HSE06 on r²SCAN geometries run on InGaZnO4 with an amorphous structure, O atom (of a hydroxyl; neighbours Zn at 1.94 Å (which has 4 O), In at 2.15 Å (5 O), In at 2.30 Å (5 O); H at 1.016 Å; 1.02 Å from the defect) at interstitial H (charge +1; as a hydroxyl; nearest metals In at 2.5 Å, Ga at 2.5 Å, Zn at 2.5 Å, In at 2.5 Å and In at 3.0 Å) (remark: such values missed their lab check; a learned potential made the glass; the sign means little, as η is near 1) finished: quadrupole coupling C_Q of ¹⁷O = 3.76 MHz, field-gradient asymmetry η = 0.94